DFT results

PBE0@PBE gives trigonal AlBNAs in P3m1, No. 156 a calculated band gap of 1.72 eV.
DFT (PBEsol) gives monoclinic intermetallic Ni3Sn2Bi2 in Cm, No. 8 a density of states within about 0.4 eV of the Fermi level of 0.473 states/eV per atom.
PET-OMat-S (machine-learned potential) gives indium monoantimonide-I a bulk modulus of 37 GPa. Experimentally, it has a bulk modulus of 46.6 GPa (293 K).
rev-vdW-DF2 predicts that a sheet of MoTe2 (two layers, turned 180°, Te over a hollow) has an ionization energy of 5.12 eV.
rev-vdW-DF2 predicts that trigonal TaWSe2S2 in P3m1, No. 156 (superlattice with a 4 + 4 repeat) (remark: doubtful) has a density of states within about 0.4 eV of the Fermi level of 0.371 states/eV per atom.
DFT-LDA predicts that tetragonal Mn6Hg2CN in P4/mmm, No. 123 has a magnetic moment of 1.54 μB per atom.
DFT (PBE) gives trigonal ordered CsTaSe1.5S1.5 in P3m1, No. 156 (superlattice with a 1 + 1 repeat) an electron effective mass of 1.94 electron masses.
DFT (PBEsol) gives Mn2AsP in Pmc21 (3 + 3 superlattice) a density of 7.204 g/cm³, a mean distance to the nearest neighbour of 2.284 Å, a lattice constant a of 9.660 Å, a lattice constant b of 5.889 Å, a lattice constant c of 5.246 Å and a mean distance from P to its 8 nearest neighbours of 2.387 Å.
DFT (PBEsol) gives tetragonal intermetallic NiAgCu2 in I4/mmm, No. 139 a lattice constant a of 3.727 Å, a lattice constant c of 7.134 Å, a density of 9.842 g/cm³, a mean distance to the nearest neighbour of 2.579 Å and a mean distance from Ni to its 12 nearest neighbours of 2.598 Å.
LAK predicts that bulk Janus 3R-MoSSe has an electron effective mass of 0.60 electron masses.
DFT (PBE) gives orthorhombic intermetallic AgPd in Pmmn, No. 59 (superlattice with a 2 + 2 repeat) a mean distance from Pd to its 12 nearest neighbours of 2.847 Å.
AM05 gives orthorhombic ordered LaPtSi0.5Ge0.5 in Imm2, No. 44 (superlattice with a 1 + 1 repeat) (remark: doubtful: it includes the strain energy of another functional's geometry) a formation energy of -1.11 eV per atom.